Simulation summary

tetragonal SrTiO₃, Os_{Ti} center, charge +3, spin 1/2, about C1 symmetry, nucleus: Ti with 6 O at 1.86 to 2.11 Å, 4.0 Å from the atom with the most spin, mean of 2 alike
functional: r2SCAN on HSE06 geometries
remark: hardly checked against measurements for such a metal; some of the distortion may be the host's own; in a test radical the isotropic part was over 25% off the all-electron value
A_iso(⁴⁷Ti): 0.78 MHz
⁴⁷Ti anisotropic hyperfine coupling b (A∥ = a + 2b): -0.06 MHz

rutile TiO₂, substitutional vanadium impurity at the titanium site, charge -1, spin 1, about D2h symmetry, nucleus: Ti with 6 O at 1.93 to 2.00 Å, 3.57 Å from the atom with the most spin, mean of 4 alike
functional: DD-PBE0 on HSE06 geometries
remark: hardly checked against measurements for such a metal
A_iso(⁴⁷Ti): -0.42 MHz
⁴⁷Ti anisotropic hyperfine coupling b (A∥ = a + 2b): -0.17 MHz

wurtzite AlN, Ti_{Al}–Be_{Al} pair, charge -1, spin 1/2, about Cs symmetry, nucleus: Ti with 5 N at 1.91 to 2.74 Å, part of the defect and with the most spin
functional: HSE06
remark: transition-metal guests' couplings missed their lab check; much of the isotropic part may be the PAW potential's error; the orbital term is left out, and may be large
A_iso(⁴⁷Ti): 40.5 MHz

baddeleyite-type HfO₂, Ti_{Hf}–F_{O} pair, charge -1, spin 1, on the O site with 3 Hf at a mean 2.08 Å, about C1 symmetry, nucleus: Ti with 6 O at 2.13 to 2.34 Å and 1 F at 2.22 Å, part of the defect and with the most spin
functional: HSE06
remark: transition-metal guests' couplings missed their lab check; much of the isotropic part may be the PAW potential's error; the orbital term is left out, and may be large
A_iso(⁴⁷Ti): 42.5 MHz

4H-SiC (P6₃mc), Ti_{Si}–O_{C} pair, 4H polytype, charge +1, spin 1/2, on the hexagonal site of C and the quasi-cubic site of Si, about Cs symmetry, nucleus: Ti with 3 C at 2.00 to 2.14 Å and 1 O at 2.13 Å, part of the defect and with the most spin
functional: PBEsol on HSE06 geometries
remark: transition-metal guests' couplings missed their lab check; much of the isotropic part may be the PAW potential's error; the orbital term is left out, and may be large
A_iso(⁴⁷Ti): 22.8 MHz

periclase (MgO), Hᵢ–Ti_{Mg} pair, charge 0, spin 1/2, about Cs symmetry, nucleus: Ti with 1 H at 1.62 Å and 6 O at 2.15 to 2.18 Å, part of the defect and with the most spin
functional: r2SCAN on HSE06 geometries
remark: transition-metal guests' couplings missed their lab check; much of the isotropic part may be the PAW potential's error; the orbital term is left out, and may be large; in a test radical the isotropic part was over 25% off the all-electron value
A_iso(⁴⁷Ti): 27.8 MHz